Compound & Space group & Functional & Remark & E$_{form}$ [eV per atom] \\
\hline
InAlN2 & R-3m & PET-MAD-S 1.6+D3(BJ) (machine-learned potential) & - & -0.64 \\
ordered W$_{0.5}$Mo$_{0.5}$N & C2/m & revPBE & doubtful: it includes the strain energy of another functional's geometry & -0.37 \\
HfMgO$_6$Sc$_2$ & P$\bar{3}$m1 & r²SCAN & - & -3.43 \\
Mo$_2$N$_6$WZr$_3$ & P3m1 & SevenNet-l3i5 (machine-learned potential) & - & -0.81 \\
AlCuIN & R3m & PET-OMat-S (machine-learned potential) & - & 0.21 \\
AlN$_4$Sc$_2$Y & I4/mmm & PBE & doubtful: it includes the strain energy of another functional's geometry & -1.52 \\
Co$_2$NiRuSi$_4$ & R$\bar{3}$m & PBE & - & -0.41 \\
O$_6$SnSrZr$_2$ & P4/mmm & vdW-DF-C09 & - & -3.13 \\
CuF$_6$Li$_3$ & P2$_1$/c & SevenNet-0 (machine-learned potential) & - & -2.29 \\
Sn5Pb7Si4 & P3m1 & PET-OMAD-S (machine-learned potential) & - & 0.31 \\
AgNi & R$\bar{3}$m & MACE-MPA-0 (machine-learned potential) & - & 0.29 \\
Sn$_3$Sr & Pm$\bar{3}$m & MACE-MPA-0 (machine-learned potential) & - & -0.39 \\